2H-MoTe₂, Cr substituting for Mo (Cr_Mo)
functional: r2SCAN+rVV10
remark: this charge state isn't settled
local moment on the Cr atom (charge -1, in its PAW sphere): 2.35 μB